Calculated properties

| compound | symmetry | theory | remark | ratio of bulk modulus to shear modulus | compressional wave velocity [km/s] | sound velocity v_T (shear mode) [km/s] | mean sound speed [km/s] | Debye temperature [K] | minimal lattice thermal conductivity (k_min) [W/mK] |
|---|---|---|---|---|---|---|---|---|---|
| Zr6CrAl2 | P-62m, No. 189 | r2SCAN | metallic, and in good metals electrons carry most of the heat | 1.97 | 5.18 | 2.85 | 3.18 | 343 | 0.80 |